First-principles data

cubic yttrium oxide, vacancy–silicon complex (V_O–Si_Y), charge +2, C1 symmetry, local vibrational mode: the 4th highest of 4, mostly of atoms other than the defect's Si by r2SCAN => fractional contribution to the mode's kinetic energy from the larger contributor of 2 oxygen atoms 1.69 Å from the defect's silicon 0.36, fractional contribution to the mode's kinetic energy from the larger contributor of 2 oxygen atoms 1.68 Å from the defect's silicon 0.27, fractional contribution to the mode's kinetic energy from the smaller contributor of 2 oxygen atoms 1.68 Å from the defect's silicon 0.20, mode kinetic energy fraction on the defect Si 0.08, fractional contribution to the mode's kinetic energy from the smaller contributor of 2 oxygen atoms 1.69 Å from the defect's silicon 0.07
wurtzite gallium nitride, fluorine–calcium complex (Fᵢ–Ca_Ga), charge -1, C1 symmetry, local vibrational mode: the 8th highest of 9, in a phonon gap by r2SCAN => modal KE fraction (N neighbour, 2.33 Å from defect F) 0.02, angle of the mode eigenvector to the crystallographic c axis at the defect's fluorine atom 72 deg
HfO2 in Pca21, C on O's site next to Si on Hf's site, charge -2, at a 4-fold site of O, C1 symmetry, local vibrational mode: the highest of 2, mainly a stretch of Si-C by r2SCAN => mode kinetic energy fraction on the defect C 0.76, mode kinetic energy fraction on the defect Si 0.11
2H-molybdenum disulfide in P6₃/mmc, No. 194, nitrogen–nitrogen complex (N_S–N_S), 2H polytype, at the measured lattice, charge 0, D3h symmetry, local vibrational mode: the 2nd highest of 4, 2-fold degenerate by r2SCAN (remark: the structure may be metastable in r2SCAN) => mode kinetic energy fraction on one of the two defect N atoms 0.43, mode kinetic energy fraction on the second of the defect's two N atoms 0.43, squared amplitude of the normalized mass-weighted eigenvector on a Mo atom 2.03 Å from the defect N, largest of 3 such values 0.05, fraction of the mode's kinetic energy on a Mo atom 2.03 Å from the defect's N atom (2nd largest fraction among 3 such atoms) 0.05, fraction of the mode's kinetic energy on a Mo atom 2.03 Å from the defect's N atom (3rd largest fraction among 3 such atoms) 0.05
ZB indium phosphide, phosphorus–carbon complex (P_In–C_P), charge +1, C3v symmetry, local vibrational mode: the 7th highest of 8 found about its light atoms, in a phonon gap by r2SCAN (remark: further local modes may be missing) => mode kinetic energy fraction on the defect P 0.24, weight in the mode's kinetic energy distribution (KED) of a single P at 2.33 Å from the defect P, highest of 3 such atoms 0.24, weight in the mode's kinetic energy distribution (KED) of a single P at 2.33 Å from the defect P, 2nd highest of 3 such atoms 0.14, KE_atom/KE_mode for P at 2.33 Å from the defect P (rank 3 of 3 such atoms, largest share first) 0.11, mode kinetic energy fraction on the defect C 0.07, fractional contribution to the mode's kinetic energy from the larger contributor of 2 indium atoms 2.38 Å from the defect's carbon 0.04
4H-silicon carbide, silicon–gallium complex (Si_C–Ga_Si), 4H polytype, charge 0, Cs symmetry, local vibrational mode: the 2nd highest of 2, in a phonon gap by r2SCAN => mode kinetic energy fraction on the defect Si 0.43, weight in the mode's kinetic energy distribution (KED) of a single Si at 2.15 Å from the defect Si, highest of 3 such atoms 0.27, weight in the mode's kinetic energy distribution (KED) of a single Si at 2.15 Å from the defect Si, 2nd highest of 3 such atoms 0.13, KE_atom/KE_mode for Si at 2.15 Å from the defect Si (rank 3 of 3 such atoms, largest share first) 0.05, angle of the mode eigenvector to the crystallographic c axis at the defect's silicon atom 69 deg
zincblende Si₀.₅Ge₀.₅, oxygen–phosphorus complex (Oᵢ–P_Ge), an ordered alloy, charge +1, Cs symmetry, local vibrational mode: the 4th highest of 7 by r2SCAN => fractional contribution to the mode kinetic energy from a Ge neighbour 1.80 Å away from the O of the defect 0.04, vibration angle of the defect's P atom from a ⟨100⟩ direction 10 deg
zincblende zinc telluride, interstitial hydrogen (Hᵢ), charge -1, C2v symmetry, local vibrational mode: the 4th highest of 4, mostly of atoms other than the defect's H by r2SCAN (remark: may lie within the host's longitudinal optical band) => fractional contribution to the mode kinetic energy from a Zn neighbour 1.71 Å away from the H of the defect 0.24, fractional contribution to the mode kinetic energy from a Zn neighbour 1.72 Å away from the H of the defect 0.22, squared amplitude of the normalized mass-weighted eigenvector on a Te atom close to the defect 0.19
hexagonal lanthanum oxide, oxygen–oxygen complex (Oᵢ–Oᵢ), charge -2, at a 6-fold site of O, C1 symmetry, local vibrational mode: the 4th highest of 6 by r2SCAN (remark: may lie within the host's longitudinal optical band) => share of the mode's kinetic energy (on an O 2.65 Å from the defect's O, the 4th highest in share of 4 such) 0.03
zincblende gallium phosphide, silicon–silicon complex (Si_Ga–Si_Ga), charge 0, Cs symmetry, local vibrational mode: the 3rd highest of 6 by r2SCAN (remark: the structure may be metastable in r2SCAN) => proportion of the vibrational mode's kinetic energy carried by the defect Si with the larger separation from its closest P 0.52, fraction of the mode's kinetic energy on a P atom 2.28 Å from the defect's Si atom (larger fraction of 2 such atoms) 0.18, squared amplitude of the normalised mass-weighted eigenvector on a P atom 2.28 Å from the defect Si, smaller of 2 such values 0.17, E_kin(atom)/E_kin(mode) for the defect Si closer to its nearest P 0.05, fraction of the mode's kinetic energy on a P atom 2.27 Å from the defect's Si atom (larger fraction of 2 such atoms) 0.03, squared amplitude of the normalised mass-weighted eigenvector on a P atom 2.27 Å from the defect Si, smaller of 2 such values 0.02
baddeleyite (zirconia), nitrogen–carbon complex (N_O–C_O), charge +1, at a 3-fold site of O, C1 symmetry, local vibrational mode: the only one, mainly a stretch of N-C by r2SCAN => mode kinetic energy fraction on the defect C 0.56, mode kinetic energy fraction on the defect N 0.43
cubic scandium oxide in Ia3̄, No. 206, vacancy–nitrogen complex (V_Sc–N_O), charge +4, C1 symmetry, local vibrational mode: the 3rd highest of 5 found about its light atoms, mostly of atoms other than the defect's N by r2SCAN => modal KE fraction (O neighbour, 1.28 Å from defect N) 0.40, modal KE fraction (O neighbour, 1.25 Å from defect N) 0.30, modal KE fraction (O neighbour, 1.23 Å from defect N) 0.25, mode kinetic energy fraction on the defect N 0.05